With r2SCAN, we obtain for an isolated V impurity in MnP-type nickel monosilicide (remark: it replaces Ni) a solution energy at the solubility limit of 1.41 eV, a solute relaxation volume of 5.0 Å³ per solute atom and an impurity magnetic moment of 0.6 μ_B.